Simulation summary

Within r²SCAN+rVV10, a (010)-oriented surface of α-lead(IV) oxide in Pbcn (5.9 Å film) is found to have an electron affinity of 6.9 eV.
Within DFT-PBEsol, a (110)-oriented surface of barium polonide (BaPo) in Fm-3m (10.0 Å film) is found to have an electron affinity of 2.6 eV.